First-principles data

r²SCAN ΔSCF on r²SCAN+rVV10 geometries run on hydroxylated monoclinic HfO2(-111), with 2.3 terminal OH and 2.3 bridging OH per nm², Sb atom (in C4H12N2Sb; bonded to 2 N, and to O of the surface) of the adsorbed product of the step O-H* + Sb(NMe2)3 → O-Sb(NMe2)2* + HNMe2, coverage 0.76 per nm² (remark: not checked against measurements; the product may have lower forms; less sure, as electrons probably drifted into a level that the hole pulls down) finished: core-level Sb 3d5/2 binding-energy shift (relative to Sb bonded to 3 N in gaseous Sb(NMe2)3) = 0.55 eV, final-state (screening) part of the Sb 3d5/2 shift (relative to Sb bonded to 3 N in gaseous Sb(NMe2)3) = -1.02 eV